Simulation summary

Crystal & Space group & Case & Functional & Remark & Result \\
\hline
YTi2Ga4 & I4/mmm & - & rSCAN & - & DOS within ~0.4 eV of E$_{F}$ 0.727 states/eV per atom \\
WMoO$_{6}$ & No. 6 & Ta dopant on a W site (Ta$_{W}$), 1 in 4 & HSE06 hybrid DFT & doubtful & calculated width of the largest electronic gap close to E$_{F}$ 1.857 eV \\
AlAs & - & (110) film, about 14 Å thick, with Sb for the outermost As & revPBE+D3 & - & E$_{vac}$ − E$_{VBM}$ 4.47 eV \\
In$_{6}$TeS$_{2}$Se$_{3}$ & - & sheet & revPBE & doubtful & EA 4.36 eV \\
TaNbC$_{2}$ & No. 51 & neutral missing Nb atom (V$_{Nb}$), 32-atom cell & r2SCAN meta-GGA & - & DOS within ~0.4 eV of E$_{F}$ 0.407 states/eV per atom \\
PtNi$_{3}$ (110) & No. 12 & 8.8 Å film & DFT (PBE) & - & surface energy per unit area 2.10 J m-2 \\
Ni$_{3}$Sn$_{2}$Sb$_{2}$ & No. 12 & - & vdW-DF-cx & - & DOS within ~0.2 eV of E$_{F}$ 0.404 states/eV per atom \\
PtGeSe (100) & No. 29 & 9.0 Å film & DFT (PBEsol) & - & E$_{vac}$ − E$_{VBM}$ 4.79 eV \\